First-principles data

According to r²SCAN+rVV10, GaSb₃Se₆ [No. 36] has an energy of exfoliation of 22.2 meV Å⁻², an energy of exfoliation of 89 meV per atom, an exfoliation energy without layer relaxation of 26.8 meV Å⁻² and an exfoliation energy from a more stable stacking of 22.9 meV Å⁻².

At the r²SCAN+rVV10 level, BaSrRu2Si2 [P4mm] shows an energy of exfoliation of 35.0 meV Å⁻², an energy of exfoliation of 106 meV per atom, a Fermi-level DOS of the isolated layer of 0.27 per eV per atom, a valence–conduction band overlap in the monolayer of 0.23 eV and a ΔV_vac across the monolayer of 0.35 eV.

According to r²SCAN+rVV10, Ta₂IrS₆ [No. 12] has an energy of exfoliation of 20.9 meV Å⁻², an energy of exfoliation of 68 meV per atom, a Fermi-level DOS of the isolated layer of 0.14 per eV per atom, a Φ_monolayer of 4.83 eV and a single-layer thickness (outermost atoms, center to center) of 3.16 angstrom.

At the r²SCAN+rVV10 level, Ta₂RhSe₆ [No. 12] shows an energy of exfoliation of 22.8 meV Å⁻², an energy of exfoliation of 80 meV per atom, a Fermi-level DOS of the isolated layer of 0.24 per eV per atom, a Φ_monolayer of 5.55 eV and a single-layer thickness (outermost atoms, center to center) of 3.88 angstrom.

At the r²SCAN+rVV10 level, SnGeO₃ [No. 14] shows an energy of exfoliation of 11.5 meV Å⁻², an energy of exfoliation of 30 meV per atom, an exfoliation energy from a more stable stacking of 14.8 meV Å⁻² and an ionisation energy of the monolayer of 6.15 eV.

According to r²SCAN+rVV10, AuSnPSe3 [P-1] has an energy of exfoliation of 17.6 meV Å⁻², an energy of exfoliation of 61 meV per atom and an exfoliation energy from a more stable stacking of 21.2 meV Å⁻².

At the r²SCAN+rVV10 level, SnSbF5 [Pbcm] shows an energy of exfoliation of 31.9 meV Å⁻², an energy of exfoliation of 109 meV per atom, an exfoliation energy without layer relaxation of 44.8 meV Å⁻² and an ionisation energy of the monolayer of 6.68 eV.

According to r²SCAN+rVV10, NiFeTe [P-3m1] has an energy of exfoliation of 27.7 meV Å⁻², an energy of exfoliation of 64 meV per atom, a Fermi-level DOS of the isolated layer of 0.55 per eV per atom, a Φ_monolayer of 4.18 eV and a net magnetisation M of the isolated layer of 3.18 μB per formula unit.

At the r²SCAN+rVV10 level, BaCa₃Br₈ [No. 166] shows an energy of exfoliation of 10.0 meV Å⁻², an energy of exfoliation of 57 meV per atom, an ionisation energy of the monolayer of 7.88 eV and a monolayer EA of 2.50 eV.

At the r²SCAN+rVV10 level, NaNb₂PS₁₀ [No. 15] shows an energy of exfoliation of 18.1 meV Å⁻², an energy of exfoliation of 32 meV per atom, an ionisation energy of the monolayer of 5.44 eV and a monolayer EA of 3.58 eV.

At the r²SCAN+rVV10 level, Nb₂CSb₂ [No. 166] shows an energy of exfoliation of 23.4 meV Å⁻², an energy of exfoliation of 43 meV per atom, an exfoliation energy from a more stable stacking of 28.2 meV Å⁻², a Fermi-level DOS of the isolated layer of 0.42 per eV per atom and a Φ_monolayer of 4.76 eV.

At the r²SCAN+rVV10 level, SrPb2O2Cl2 [C2/m] shows an energy of exfoliation of 19.9 meV Å⁻², an energy of exfoliation of 74 meV per atom and an ionisation energy of the monolayer of 6.40 eV.